Ga7Sb(BF4)8 (space group I-42m) was studied in HSE06, where its calculated band gap equals 1.88 eV.